crystal, space group, case, theory, remark, result
orthorhombic ordered MgGe0.5Si0.5N2, No. 31, aluminum on the silicon site, r²SCAN with HSE06 band edges, further charges may be stable, acceptor ionization energy (0/-) 1.02 eV; (0/-) CTL below the CBM 2.95 eV
AcScF6, R-3, interstitial H, r²SCAN with HSE06 band edges, -, (+/-) CTL above the VBM 6.23 eV; (+/-) CTL below the CBM 2.81 eV
4H-silicon carbide, -, magnesium-sulfur pair (Mg_{Si}–S_{C}), HSE06, -, (+/0) CTL above the VBM 0.38 eV; donor ionization energy (+/0) 2.76 eV
orthorhombic Hf2N2S, No. 71, sulfur interstitial, HSE06, further charges may be stable, (0/2-) CTL above the VBM 2.08 eV; (0/2-) CTL below the CBM 1.12 eV
Sm(IO3)3, P21/c, Ca on Sm's site, r²SCAN with HSE06 band edges, 4f levels left out, acceptor ionization energy (0/-) 1.13 eV; (0/-) CTL below the CBM 3.87 eV
BeP2, C2/c, "Ge on P's site, site 4e at 0 0.56 0.25", r²SCAN with HSE06 band edges, -, acceptor ionization energy (0/-) 0.26 eV; (0/-) CTL below the CBM 1.29 eV
ferroelectric lithium tantalate, No. 161, carbon on the oxygen site, HSE06, further charges may be stable, (4+/2-) CTL above the VBM 3.50 eV; (4+/2-) CTL below the CBM 1.90 eV
orthorhombic RbCu2VS4, No. 40, copper antisite on the rubidium site, HSE06, -, acceptor ionization energy (0/-) 1.50 eV; (0/-) CTL below the CBM 0.65 eV